Computed values

clean Ru(0001), bis(diethylamino)silane adsorbed on a full inhibitor layer of butanethiol (bound by BuSH → C4H9S* + ½ H2; 5.7 per nm²), less one molecule per cell,, supercell area of 1.57 nm² by rev-vdW-DF2//r2SCAN+rVV10 (remark: not checked against measurements) -> molecular adsorption energy (negative if bound) -0.59 eV
(111)-oriented TiN terminated by a full monolayer of NH instead of the next plane of nitrogen, MoOCl4 adsorbed, supercell area of 0.93 nm² by optB88-vdW//r2SCAN+rVV10 (remark: not checked against measurements; crowded by its periodic images; the adsorbed molecule is an ion) -> molecular adsorption energy (negative if bound) -2.58 eV